DFT results

1. Zr2NbAu in P4/mmm: PBEsol density of states within about 0.2 eV of the Fermi level 1.007 states/eV per atom, shear modulus (Hill average) 40.65 GPa, Young's modulus (Hill average) 111.2 GPa, elastic constant C11 175.2 GPa, elastic constant C12 140.1 GPa, elastic constant C13 114.4 GPa
2. Li2ScGaTe4 in I-4: PBEsol lowest optical phonon at the zone centre (negative if imaginary) 36.55 cm⁻¹, mean electronic relative permittivity 6.879, long-wavelength refractive index (mean over directions) 2.623
3. TiTaZn4 in P4/mmm, constrained to the TiVZn4 lattice: OFR2 density of states within about 0.2 eV of the Fermi level 0.459 states/eV per atom
4. Nb2Co in I4/mcm: r2SCAN+rVV10 volume 15.3 Å³/atom